When the phosphorus-phosphorus pair (P_In–P_In) in zinc-blende indium phosphide (F-43m, no. 216) (charge -2, C1 symmetry, local vibrational mode: the 2nd highest of 10 found about its light atoms) is calculated with r2SCAN meta-GGA (remark: further local modes may be missing), the fractional contribution of one of the defect's two phosphorus atoms to the kinetic energy of the mode is 0.53, the modal kinetic energy fraction (one P at 2.22 Å from the defect P) is 0.21, the modal kinetic energy fraction (one P at 2.17 Å from the defect P) is 0.14, the fraction of the mode's kinetic energy on the other of the two defect P atoms is 0.10 and the angular deviation from ⟨111⟩ of the motion of one atom of the defect's phosphorus pair is 4 degrees.
When the reaction SbH3(g) → SbH2* + H* (dissociative adsorption; SbH2 goes to the Al atom and H to the As atom) at two bonded surface atoms (bare Al and bare As) on clean AlAs(110) (1.36 nm² cell) is calculated with r2SCAN+rVV10, the newly formed Sb–Al bond distance in the final state is 2.68 Å and the newly formed H–As bond distance in the final state is 1.56 Å.
When the hafnium-hafnium pair (Hf_La–Hf_La) in A-type lanthanum oxide (charge +1, spin 1/2, about C1 symmetry, nucleus: O with 1 Hf at 2.05 Å and 3 La at 2.39 to 2.46 Å, 2.05 Å from the atom with the most spin, mean of 2 alike) is calculated with r2SCAN on HSE06 geometries (remark: this charge is never the stable one), the site spin magnetisation (Voronoi-cell integration) is 0.064 electrons.
We ran r2SCAN meta-GGA on a Ga atom (bonded to 5 O; 3.40 Å from the defect) at an O vacancy holding one H (charge +1; as H on metal; the missing O was bonded to 4 Zn; nearest metals Zn at 1.7 Å, Zn at 2.0 Å, Zn at 2.2 Å, Zn at 2.7 Å and Zn at 3.2 Å) in amorphous Ga-Zn-O with Ga:Zn = 1:2 (remark: not checked against measurements; a learned potential made the glass; without the cell's charged background, about 0.2 eV higher per unit of positive charge; with the core hole its sign may differ) and found that its initial-state Ga 1s core-level binding energy shift relative to the Ga average in the defect-free film is 0.16 eV and its initial-state Ga 1s core-level binding energy shift relative to the same atom in the defect-free structure is -0.02 eV.